First-principles data

RPBE at r2SCAN's lattice run on diamond cubic Si (Fd-3m, No. 227), defect pair of the Cl interstitial and substitutional S (Cl_i–S_Si), Cs-symmetric defect, net charge +1 finished: bond length Cl-Si (at the defect, 64-site cell, one k-point) = 2.083 Å, mean distance from S to 3 Si neighbours (for the defect's S, 64-site cell, one k-point) = 2.334 Å
r2SCAN+rVV10 run on α-cristobalite SiO2(101) surface with 4.9 Cl atoms per nm², surface Cl atom (bonded to Si; 0.4 Å below the surface's top heavy atom; one of 4 alike) finished: bond length Cl-Si = 2.02 Å